First-principles data

According to r²SCAN, an excess Ga atom in non-crystalline HfO2 (charge state +1, ground-state site in each structural model, averaged over models) (remark: a learned potential made the glass) has a Bader charge of Ga of 0.82 e and a net spin moment of 0.0 μB.
At the r²SCAN level, an isolated Ga atom dissolved in a-SiO2 (OH:Si = 1:6) (charge state +2, ground-state site in each structural model, averaged over models) (remark: the glass is a bond-switching model) shows a Bader charge of Ga of 1.46 e and a net spin moment of 1 μB.
According to r²SCAN, Te on As's site next to a vacancy of Ga in CuAu-I ordered InGaAs2 in P-4m2 (In and Ga in alternate (001) planes (the real alloy is mostly random), charge -2) has a Bader charge of Ga (mean over 2 atoms 4.3 Å from the defect's centre) of 0.64 e, a Bader charge of In (mean over 2 atoms 4.3 Å from the defect's centre) of 0.67 e, a Bader charge of In (mean over 2 atoms 5.0 Å from the defect's centre) of 0.68 e and a Bader charge of Ga (one atom 5.1 Å from the defect's centre) of 0.64 e.
According to r²SCAN, an excess Ga atom in non-crystalline W36Si14N50 (atom relaxed after insertion at the largest voids, unweighted mean over sites) (remark: a learned potential made the glass) has a Bader charge of Ga (at the easiest hop's saddle) of 0.86 e, a Bader volume of Ga (at the easiest hop's saddle) of 13.6 Å³, a magnetic moment of Ga (at the easiest hop's saddle) of 0 μB and a distance from Ga to its nearest atom (at the easiest hop's saddle) of 2.02 Å.
According to r2SCAN on r2SCAN+rVV10 geometries, a Ga atom (in Cl5Ga2; bonded to 3 Cl, and to 3 O of the surface) of the adsorbed product of the step O-H* + Ga2Cl6 → O-Ga2Cl5* + HCl on hydroxylated α-Al2O3(0001), with 15.3 bridging OH per nm² (coverage 0.73 per nm²) (remark: the product may have lower forms) has a Bader charge of Ga (ground state) of 1.80 e, a Bader charge of Ga (with the core hole, counting its charge) of 2.10 e and an adsorbate's gain of Bader electrons with the core hole (which overstates the charge transfer) of 0.27.
According to r²SCAN, migration of the Ga interstitial in AlTi2N in P63/mmc has a Bader charge of Ga (in the lowest state) of -2.54 e, a magnetic moment of Ga (in the lowest state) of 0 μB, a relaxation volume (in the lowest state) of 10.9 Å³, a shortest Ga-Al distance (in the lowest state) of 2.28 Å and a shortest Ga-Ti distance (in the lowest state) of 2.76 Å.
At the r²SCAN level, As incorporated on the N sublattice complexed with Cd incorporated on the Ga sublattice in gallium nitride (GaN) (charge +1, atom: Ga with 3 N at 1.91 to 1.95 Å and 1 As at 2.30 Å, 2.3 Å from the defect) shows a Bader charge of Ga (ground state) of 1.44 e and a change in the Bader charge of Ga (from the perfect crystal) of -0.17 e.
At the r²SCAN level, an interstitial Ga atom in densified a-SiO2 (charge state 0, ground-state site in each structural model, averaged over models) (remark: the glass is a bond-switching model) shows a Bader charge of Ga of 0.67 e and a net spin moment of 1 μB.
At the r²SCAN level, Ga on P's site in zinc-blende GaP in F-43m (charge -2, atom: Ga with 4 Ga at 2.33 Å, part of the defect) shows a Bader charge of Ga (ground state) of -0.09 e and a change in the Bader charge of Ga (from the perfect crystal) of -0.89 e.
At the r2SCAN on r2SCAN+rVV10 geometries level, a Ga atom (bonded to 3 C, and to N of the surface) of intact adsorbed GaMe3 on bare cubic TaN(100), distorted (coverage 0.65 per nm²) (remark: the thin slab distorts; the surface is metastable, as it has a lower form) shows a Bader charge of Ga (ground state) of 1.31 e, a Bader charge of Ga (with the core hole, counting its charge) of 1.57 e and an adsorbate's gain of Bader electrons with the core hole (which overstates the charge transfer) of 0.47.
According to r²SCAN, a Ga interstitial defect in vanadium nitride (VN) in P-6m2 has a Bader charge of Ga of 0.57 e, a magnetic moment of Ga of 0 μB, a relaxation volume of 18.0 Å³, a shortest Ga-N distance of 1.79 Å and a shortest Ga-V distance of 2.23 Å.
According to r²SCAN, Ga migration by the vacancy mechanism in IrO2 in P42/mnm (on Ir's site, paired with a vacancy of Ir) has a Bader charge of Ga (at the transition state) of 2.01 e, a magnetic moment of Ga (at the transition state) of 0 μB, a relaxation volume (at the transition state) of 0.6 Å³ and a shortest Ga-O distance (at the transition state) of 1.90 Å.